WC run on Mg3ZnSeS3 (Amm2) (remark: doubtful: it includes the strain energy of another functional's geometry) finished: E_mix (ref. Mg3ZnS4 and Mg3ZnSe4, both Cmmm) = 15.59 meV per atom